NiCdGa4Bi4 (space group No. 21), 3 GPa by vdW-DF-cx -> near-Fermi-level density of states (DOS, window half-width ≈ 0.2 eV) 0.482 states/eV per atom
CoAl (space group No. 166) by PET-OMat-S (machine-learned potential) -> mean atomic volume 12.8 Å^3/atom
Mo3Al5 (space group No. 123) by LAK -> mean atomic volume 15.4 Å^3/atom
Fe2CoPd (space group No. 123) by PBEsol -> average band velocity magnitude at EF 3.605 10⁵ m/s, maximum site-projected spin moment 2.711 Bohr magnetons
GaBAsSb (space group No. 25) by LDA -> isotropic shear modulus μ (Hill approximation) 55.62 GPa, modulus of elasticity (Hill average) 137.1 GPa
Fe2Au3 (space group No. 139) by PBE -> crystallographic density Dx 14.80 g/cm^3, mean NN distance 2.744 Å, lattice parameter a 2.825 Å, unit-cell edge length c 19.76 Å, average of the 12 shortest interatomic distances from the Au site 2.842 Å
Bi2Al4O9 (space group Pbam), -2.25% biaxial strain in the (001) plane by HSE06@PBE -> calculated band gap 3.84 eV
GeSn2N4 (space group No. 6) by PET-OMAD-S (machine-learned potential) -> mean atomic volume 14.7 Å^3/atom
ordered PbGe0.5Sn0.5 (space group No. 156) by PET-MAD-S 1.6 (machine-learned potential) -> lowest zone-center optical phonon frequency (negative if imaginary) 25.19 1/cm
CdI2-type SnSe2 by GW (G₀W₀@PBE) -> calculated minimum direct energy gap 1.305 eV [observed: smallest direct gap = 1.97 eV (CdI2 type, single crystal, 77 K, allowed direct transitions, optical absorption edge)]
FeNiTe2 (space group No. 164), biaxially strained by -3.6% in the (11-20) plane by PBE -> near-Fermi-level density of states (DOS, window half-width ≈ 0.2 eV) 0.881 states/eV per atom, average band velocity magnitude at EF 3.219 10⁵ m/s, strain-induced change in total energy 29.22 meV atom⁻¹, average in-plane stress (σxx + σyy)/2 (tensile > 0) -7.427 GPa
Mg2Si (space group Fm-3m) by GW (G₀W₀@PBE) -> calculated minimum direct energy gap 2.381 eV [observed: smallest direct gap = 2.1 eV (fluorite, Γ15 to Γ1 transition, from optical spectra)]